Calculated properties

formula	space group	system	functional	remark	result
Ca$_7$SiSb$_2$O$_2$	I4/mmm	-	r2SCAN+rVV10	-	net magnetic moment 0.00 μB/atom
SrCdGe	P63/mmc	no spin	r²SCAN	-	volume 27.2 Å³/atom
2H-MoSeS	P63mc	-	r2SCAN+D4	-	volume 19.4 Å³/atom
SrNiAs	P-6m2	-	r²SCAN	-	volume 21.5 Å³/atom
Rb$_2$KAg$_2$Cl$_5$	Immm	-	r2SCAN+rVV10	-	density 3.48 g/cm³; energy above competing phases 29 meV/atom; cohesive energy 3.16 eV/atom
MnAgF3	No. 167	-	r2SCAN+U	-	net magnetic moment 0.00 μB/atom
Fe2Ge	Pbcm	-	r²SCAN	-	largest atomic moment 2.39 μB; magnetisation 1.22 T
WV2Br12	No. 162	-	r2SCAN+U+rVV10	-	volume 28.5 Å³/atom
Sc$_2$TaCu$_2$P$_4$	P-3m1	-	r²SCAN	-	shear modulus 74 GPa; Young's modulus 185 GPa
LaYGe3	Cmcm	-	r²SCAN	-	formation energy -0.82 eV/atom
K$_2$IrBr$_6$	I4/m	-	r2SCAN+rVV10	-	density 4.76 g/cm³; energy above competing phases -28 meV/atom; cohesive energy 3.13 eV/atom
Tl3Bi2Mn2F13	P1	-	r²SCAN	the magnetic order is undecided	net magnetic moment 0.00 μB/atom